| Compound | Symmetry | Case | Functional | Remark | Result |
|---|---|---|---|---|---|
| Pb2CdO2Cl2 | C2/m | sheet, 2 layers | LAK | - | E_vac − E_CBM 2.81 eV |
| Co4RhNiAl6 | Imm2 | - | HSE06 | doubtful | mean atomic volume 12.1 A^3/atom |
| Rb2SbSnH | P21/m | - | PBEsol | - | mean atomic volume 34.1 A^3/atom |
| ordered BaMg0.5Zn1.5Al2 | P-4m2 | neutral Zn-on-Al antisite (site 1 of 3), 30 atoms/cell | HSE06 | - | electronic density of states near the Fermi level (within about 0.4 eV) 0.448 states/eV per atom |
| Sc4HfPd5 | P4/mmm | (101) surface, 12.8 Å film | HSE06 | doubtful: it includes the strain energy of another functional's geometry | γ_surf 1.69 J m-2 |
| Al2CO | I-42d | - | N12-SX | - | calculated widest DOS gap near the Fermi level EF 2.727 eV; calculated E_gap (HOMO-LUMO) 2.727 eV |
| chalcopyrite-type ZnSiP2 | - | - | PBEsol | - | Voigt–Reuss–Hill shear modulus 55.38 GPa; E_VRH 138.6 GPa; C11 144.1 GPa; C12 64.40 GPa; C13 68.65 GPa; C33 142.4 GPa |
| Hf2TiS4Se2 | C2/m | sheet, 1 layer | HSE06+D3 | - | cleavage energy Ecl 0.25 J m-2 |
| (10-10)-oriented Cs2PtF6 surface | P-3m1 | 10.7 Å thick | PET-MAD-S 1.6 (machine-learned potential) | - | γ_surf 0.23 J m-2 |
| La5AgIn4 | P4/mmm | - | PBEsol | - | calculated band-gap energy 0.00 eV |
| CaLaNi4In2 | Pmm2 | neutral La-on-In antisite (site 1 of 2), 32-atom host supercell, chemical potentials taken from the elemental phases | MACE-MPA-0 (machine-learned potential) | - | E_f 0.77 eV |
| LiSr2SiO4F | P21/m | substitutional Pt on the Li site, 1/4 substitution | HSE06 | - | calculated widest DOS gap near the Fermi level EF 2.785 eV; calculated E_gap (HOMO-LUMO) 2.785 eV; net spin magnetisation per cell 1 Bohr magnetons; maximum spin magnetic moment on a single atom 0.561 Bohr magnetons |
| Mg4IrCu | P4/mmm | - | r2SCAN | - | cell parameter a 3.208 Å; c-axis lattice parameter 9.899 Å; mass per unit volume 5.755 g/cm³; average nearest-neighbor distance ⟨dNN⟩ 2.691 Å; min. internuclear distance 2.669 Å |
| VPtS2Se2 | C2/m | 2D form, 2 layers thick | HSE06+D3(BJ) | doubtful: this k-mesh is coarse for a metal | workfunction 5.84 eV |
| (11-20)-oriented ordered MgSe0.5Te0.5 surface | R-3m | 6.0 Å thick | LDA | - | E_vac − E_CBM 4.42 eV |
| VTe2 | P-3m1 | substitutional Zr on the vanadium site, 1/9 substitution | rVV10 | - | cell parameter a 3.786 Å; c-axis lattice parameter 6.570 Å; average bond length at the dopant site (6 nearest neighbors) 2.877 Å; ΔV_atom/V_atom 2.285 % |
| Rh2Pt | P-3m1 | - | r2SCAN | - | mean atomic volume 14.3 A^3/atom |
| (100)-oriented MgY2Ga2 surface | P4/mbm | 3.7 Å thick | r2SCAN | - | average nearest-neighbor distance ⟨dNN⟩ 2.834 Å; film thickness measured between the outermost atomic centers 2.292 Å; min. internuclear distance 2.708 Å |
| (010)-oriented Ag2Zn2TeO6 surface | C2/m | 9.2 Å thick | r2SCAN | - | γ_surf 0.68 J m-2 |
| Ba2TiSe4 | - | slab cut parallel to the (100) plane, ~7 Å thick, indexed on the ordered crystal's axes, outermost Se replaced by S | HISS | - | calculated lowest direct band-gap energy E_dir 1.026 eV |
| Au4In3SnSb4 | Cm | substitutional Ga on the In site (next to 4 Au, 3 Sb and 3 Sn), 1/9 substitution | r2SCAN | - | electronic density of states near the Fermi level (within about 0.4 eV) 0.349 states/eV per atom |
| Y2Pt3CuGe4 | P-4m2 | neutral Cu-on-Y antisite, 30-atom cell, from the pure elements | r2SCAN | - | E_f 4.52 eV |
| In6P3As2Sb | P1 | - | BEEF-vdW | - | calculated E_gap (HOMO-LUMO) 0.000 eV |
| Pt4AgCu5 | P4/mmm | - | PBEsol | - | C33 216.7 GPa; C44 95.17 GPa; polycrystalline Poisson's ratio ν (Hill average) 0.357; aggregate compressional wave velocity VP 4.394 km s⁻¹; polycrystalline transverse sound velocity 2.070 km s⁻¹; θD from the mean sound velocity 292.1 K |
| MgTi2Pd9 | P4/mmm | neutral missing Pd atom (site 1 of 4), 48 atoms/cell | HSEsol | - | electronic density of states near the Fermi level (within about 0.4 eV) 0.331 states/eV per atom |
| Sn3PtS7Te | R3m | substitutional Cr on the Pt site, 1/4 substitution | PBEsol+DMFT | - | largest long-lived d-shell local moment in the paramagnetic state 3.078 Bohr magnetons; instantaneous d-shell moment (maximum over sites) 3.308 Bohr magnetons |
| bixbyite Gd2O3 | - | substitutional Er on the Gd site (site 2 of 2), 1/16 substitution | r2SCAN0 | - | calculated E_gap (HOMO-LUMO) 6.060 eV; net spin magnetisation per cell 108 Bohr magnetons; maximum spin magnetic moment on a single atom 6.897 Bohr magnetons |
| Ti8AlSb2 | C2/m | (110) surface, 11.8 Å film | HSE06 | - | electronic density of states near the Fermi level (within about 0.2 eV) 0.671 states/eV per atom |
| In2Ga4Te3S3 | - | substitutional I on the Te site (next to 3 Ga) in a sheet, 1/9 substitution | HSE06 | doubtful: the k-mesh, or the interpolation on it, may be too coarse | workfunction 4.12 eV |
| In3GaTe2Se2 | Pm | sheet, 1 layer | HSE06+D3 | - | calculated lowest direct band-gap energy E_dir 1.966 eV |
| (100)-oriented Na3CoO2 surface | P42/mnm | 4.6 Å thick | HSE06 | - | calculated band-gap energy 2.03 eV |
| (10-10)-oriented CoPdSb2 surface | P-3m1 | 13.7 Å thick | r2SCAN+rVV10 | - | calculated band-gap energy 0.00 eV |